Simulation summary

B2GP-PLYP-D3(BJ)//ωB97X-D3(BJ) run on the gas-phase dissociative ionization e⁻ + AlMe2Et → AlMe2 + C2H5⁺ + 2 e⁻ (remark: not checked against measurements) finished: reaction threshold energy from thermochemistry at 0 K = 11.29 eV
B2GP-PLYP-D3(BJ)//ωB97X-D3(BJ) run on gas-phase ion-pair formation e⁻ + Al(NMe3) → Al⁻ + NMe3⁺ + e⁻ (remark: not checked against measurements) finished: reaction threshold energy from thermochemistry at 0 K = 8.05 eV
B2GP-PLYP-D3(BJ)//ωB97X-D3(BJ) run on electron-induced dipolar dissociation of gaseous TiI3 into I⁻ and TiI2⁺ (remark: not checked against measurements) finished: reaction threshold energy from thermochemistry at 0 K = 7.86 eV
r2SCAN-D4//ωB97X-D3(BJ) run on the gas-phase dissociative electron attachment e⁻ + Ti(tBu)Cl3 → Ti(tBu)Cl2⁻ (rearranged) + Cl (remark: not checked against measurements) finished: reaction threshold energy from thermochemistry at 0 K = 3.22 eV
r2SCAN-D4//ωB97X-D3(BJ) run on ionizing collision of an electron with a free AuS molecule yielding Au + S⁺ + 2e (remark: not checked against measurements; includes a large, rough spin-orbit shift) finished: reaction threshold energy from thermochemistry at 0 K = 13.41 eV
ωB97M-V//ωB97X-D3(BJ) run on the gas-phase dissociative ionization e⁻ + SnMe3(GeH3) → SnMe3⁺ + GeH3 + 2 e⁻ (remark: not checked against measurements) finished: reaction threshold energy from thermochemistry at 0 K = 9.06 eV
ωB97M-V//ωB97X-D3(BJ) run on gas-phase dissociative electron attachment e⁻ + GaH2(OSiMe3) → GaH2 + OSiMe3⁻ (remark: not checked against measurements) finished: reaction threshold energy from thermochemistry at 0 K = 1.83 eV
r2SCAN-D4//ωB97X-D3(BJ) run on the gas-phase dissociative electron attachment e⁻ + (CF3)2CO → CF3CO⁻ + CF3, parent molecule: hexafluoroacetone (remark: not checked against measurements) finished: reaction threshold energy from thermochemistry at 0 K = 1.87 eV
B2GP-PLYP-D3(BJ)//ωB97X-D3(BJ) run on the gas-phase dissociative ionization e⁻ + Hf(NMe2)3(OiPr) → Hf(NMe2)2(OiPr) + NMe2⁺ + 2 e⁻ (remark: not checked against measurements; a ground state's spin is unsure; the ion is taken intact, though it has a lower isomer) finished: reaction threshold energy from thermochemistry at 0 K = 12.96 eV
PBE0-D3(BJ)//ωB97X-D3(BJ) run on dissociative attachment process e + MoClBr4 → Br⁻ + MoClBr3 in the gas phase (remark: not checked against measurements) finished: reaction threshold energy from thermochemistry at 0 K = -2.00 eV
ωB97M-V//ωB97X-D3(BJ) run on dissociative attachment process e + H2NCH2CH2NH2 → H⁻ + NH2CH2CH2NH in the gas phase, parent molecule: ethylenediamine (remark: not checked against measurements) finished: reaction threshold energy from thermochemistry at 0 K = 3.42 eV
PBE0-D3(BJ)//ωB97X-D3(BJ) run on electron-induced dipolar dissociation of gaseous CH2F into F⁻ and CH2⁺ (remark: not checked against measurements) finished: reaction threshold energy from thermochemistry at 0 K = 12.38 eV
PBE0-D3(BJ)//ωB97X-D3(BJ) run on the gas-phase ion-pair formation e⁻ + AsCl2Br → AsCl2⁺ + Br⁻ + e⁻ (remark: not checked against measurements) finished: reaction threshold energy from thermochemistry at 0 K = 8.02 eV
PBE0-D3(BJ)//ωB97X-D3(BJ) run on gas-phase dissociative electron attachment e⁻ + MoCl4(OtBu) → MoCl4⁻ + OtBu (remark: not checked against measurements) finished: reaction threshold energy from thermochemistry at 0 K = -0.30 eV
B2GP-PLYP-D3(BJ)//ωB97X-D3(BJ) run on gas-phase ion-pair formation e⁻ + GaCl2(dmp) → GaCl2⁻ + dmp⁺ (rearranged) + e⁻, dmp: 3-dimethylaminopropyl (remark: not checked against measurements) finished: reaction threshold energy from thermochemistry at 0 K = 6.14 eV
r2SCAN-D4//ωB97X-D3(BJ) run on EI fragmentation AlBr3(C2H4) + e⁻ → [C2H4]⁺ + AlBr3 + 2e⁻ (gas phase) (remark: not checked against measurements) finished: reaction threshold energy from thermochemistry at 0 K = 10.70 eV
ωB97M-V//ωB97X-D3(BJ) run on dissociative attachment process e + TeOF4 → F⁻ + TeOF3 in the gas phase (remark: not checked against measurements; unsure, as CCSD(T) disagrees) finished: reaction threshold energy from thermochemistry at 0 K = -0.29 eV
ωB97M-V//ωB97X-D3(BJ) run on gas-phase dissociative ionization e⁻ + SiF4(py) → SiF4⁺ + pyridine + 2 e⁻, py: pyridine (remark: not checked against measurements) finished: reaction threshold energy from thermochemistry at 0 K = 15.52 eV
ωB97M-V//ωB97X-D3(BJ) run on dissociative attachment process e + FeF3 → F⁻ + FeF2 in the gas phase (remark: not checked against measurements; unsure, as CCSD(T) disagrees) finished: reaction threshold energy from thermochemistry at 0 K = 0.03 eV
r2SCAN-D4//ωB97X-D3(BJ) run on OsF⁻ + O dissociation channel of electron attachment to an isolated OsOF molecule (remark: not checked against measurements) finished: reaction threshold energy from thermochemistry at 0 K = 4.34 eV
ωB97M-V//ωB97X-D3(BJ) run on gas-phase ion-pair formation e⁻ + Rh(allyl)(CO)2 → Rh(allyl)(CO)⁻ + CO⁺ + e⁻ (remark: not checked against measurements) finished: reaction threshold energy from thermochemistry at 0 K = 15.21 eV
B2GP-PLYP-D3(BJ)//ωB97X-D3(BJ) run on electron-impact cracking of RuCl3(NH2) gas to RuCl3⁺ + NH2 + 2e⁻ (remark: not checked against measurements) finished: reaction threshold energy from thermochemistry at 0 K = 11.98 eV
ωB97M-V//ωB97X-D3(BJ) run on MoS⁻ + S dissociation channel of electron attachment to an isolated MoS2 molecule (remark: not checked against measurements) finished: reaction threshold energy from thermochemistry at 0 K = 2.93 eV
B2GP-PLYP-D3(BJ)//ωB97X-D3(BJ) run on gas-phase DEA pathway of RuI2(CO) with RuI2⁻ as the ionic fragment and CO as the neutral fragment (remark: not checked against measurements) finished: reaction threshold energy from thermochemistry at 0 K = -1.23 eV
ωB97M-V//ωB97X-D3(BJ) run on the gas-phase dissociative electron attachment e⁻ + CH2tBu → CH3C(CH)(CH3)2 + H⁻, parent molecule: neopentyl radical (remark: not checked against measurements; a ground state's spin is unsure) finished: reaction threshold energy from thermochemistry at 0 K = 3.86 eV
r2SCAN-D4//ωB97X-D3(BJ) run on the gas-phase dissociative ionization e⁻ + Rh(hfac)(C2H4)2 → Rh(hfac)(C2H4) + C2H4⁺ + 2 e⁻, hfac: hexafluoroacetylacetonato (remark: not checked against measurements) finished: reaction threshold energy from thermochemistry at 0 K = 12.13 eV
ωB97M-V//ωB97X-D3(BJ) run on dissociative (e,2e) reaction of gas-phase PtBr(CO) leading to neutral Pt(CO) and the Br⁺ ion (remark: not checked against measurements) finished: reaction threshold energy from thermochemistry at 0 K = 14.45 eV
ωB97M-V//ωB97X-D3(BJ) run on dissociative (e,2e) reaction of gas-phase C2H5Br leading to neutral CH2BrCH2 and the H⁺ ion, parent molecule: bromoethane finished: reaction threshold energy from thermochemistry at 0 K = 17.66 eV
PBE0-D3(BJ)//ωB97X-D3(BJ) run on PtF3⁻ + F dissociation channel of electron attachment to an isolated PtF4 molecule (remark: not checked against measurements) finished: reaction threshold energy from thermochemistry at 0 K = -0.61 eV
ωB97M-V//ωB97X-D3(BJ) run on dissociative attachment process e + CH3CF2CH3 → H⁻ + CH3CF2CH2 in the gas phase, parent molecule: 2,2-difluoropropane (remark: not checked against measurements) finished: reaction threshold energy from thermochemistry at 0 K = 3.68 eV
r2SCAN-D4//ωB97X-D3(BJ) run on the gas-phase ion-pair formation e⁻ + GaH(NMe2)2 → GaH(NMe2)⁺ + NMe2⁻ + e⁻ (remark: not checked against measurements) finished: reaction threshold energy from thermochemistry at 0 K = 9.20 eV
B2GP-PLYP-D3(BJ)//ωB97X-D3(BJ) run on dissociative attachment process e + TaCl3Br2 → Br⁻ + TaCl3Br in the gas phase (remark: not checked against measurements) finished: reaction threshold energy from thermochemistry at 0 K = -0.14 eV